Formula, Space group, Case, Method, Result
Mg2InSbO6, R3, -, r2SCAN, rms displacement along one axis at 298 K (Mg) 0.071 Å; rms displacement along one axis at 298 K (In) 0.061 Å; rms displacement along one axis at 298 K (Sb) 0.052 Å; rms displacement along one axis at 298 K (O) 0.071 Å
RbHoSe2, "R-3m, #166", -, r2SCAN+rVV10, isochoric specific heat at 298 K 0.238 J/(g K)
Ba2ScAsO6, "Fm-3m, #225", T = 300 K, r2SCAN, cubic forces at classical thermal displacements percent of harmonic 13; four phonon percent of heat carrying phonons scattering 4; tunnelling percent of conductivity 3
Ba2HfSnO6, "Fm-3m, #225", positive charge carriers (holes), HSE06 + SOC, Seebeck coefficient at 300 K (doping 1e+18 per cm³) 735 μV/K; Seebeck coefficient at 300 K (doping 1e+19 per cm³) 537 μV/K; Seebeck coefficient at 300 K (doping 1e+20 per cm³) 341 μV/K; Seebeck coefficient at 300 K (doping 1e+21 per cm³) 154 μV/K